| Compound | Case | Method | Remark | Result |
|---|---|---|---|---|
| La–K co-substituted SrHfO3 perovskite, 1 La + 1 K on Sr sites in a 8-f.u. cell | lowest arrangement found, stress-free, space group Pm, pseudocubic axes a ≤ b ≤ c, single domain at 0 K and fixed strain | DFT (LDA) | not checked against measurements | dielectric constant along b between fields of ±1 MV/cm 29.0; induced dipole moment per unit volume along b in a 1 MV/cm field 2.48 μC cm⁻²; charged energy density for a b-axis field of 1 MV/cm 1.24 J/cm³ |
| perovskite (BaZrO3)_8 cell with La occupying 1 and Na occupying 1 of the Ba positions | lowest arrangement found, stress-free, space group P-4m2, pseudocubic axes a ≤ b ≤ c, single domain at 0 K and fixed strain | DFT (LDA) | not checked against measurements | dielectric constant along c between fields of ±1 MV/cm 49.4; induced polarization along c at 1 MV/cm 4.28 μC cm⁻²; volumetric capacitive energy density at 1 MV cm⁻¹ along c 2.16 J/cm³ |
| anatase-type TiO2 with Ti-site co-doping by 1 Al and 1 V per 16 formula units | lowest arrangement found, stress-free, space group Pm, the ideal anatase cell's axes a ≤ b, single domain at 0 K and fixed strain | r²SCAN+rVV10 with PBEsol's Born charges and ε∞ | this method missed its lab check; the cell is polar, so this may be a frozen ferroelectric's response | a-axis relative permittivity between −1 and +1 MV/cm 67.8; field-induced polarization along a at 1 MV/cm 5.91 μC cm⁻²; energy-storage density W at E = 1 MV/cm (E ∥ a) 2.66 J/cm³ |
| Ruddlesden-Popper-type Ca5Sn4O13 | stress-free, space group Cmc21, the ideal Ruddlesden-Popper cell's axes a ≤ b, single domain at 0 K and fixed strain | DFT-PBEsol | not checked against measurements | dielectric constant along c between fields of ±1 MV/cm 18.5; induced polarization along c at 1 MV/cm 1.55 μC cm⁻²; volumetric capacitive energy density at 1 MV cm⁻¹ along c 0.77 J/cm³ |
| Pb-doped Sr5Ti4O13 (Ruddlesden-Popper phase, 1 Sr replaced per 2 formula units) | stress-free, space group P1, the ideal Ruddlesden-Popper cell's axes a ≤ b, single domain at 0 K and fixed strain | DFT (LDA) | the same calculation in r2SCAN+rVV10 missed its lab check; the cell is polar, so this may be a frozen ferroelectric's response | a-axis relative permittivity between −1 and +1 MV/cm 160; polarization change ΔP along a under 1 MV/cm applied in the dielectrically stiffer sense 13.96 μC cm⁻²; energy stored per unit volume at 1 MV/cm along a, in the less easily polarised sense 5.53 J/cm³; ΔPa at E = 1 MV/cm (softer polarity) 14.28 μC cm⁻²; stored energy density ∫E dP from 0 to 1 MV/cm along a, in the softer sense 5.67 J/cm³ |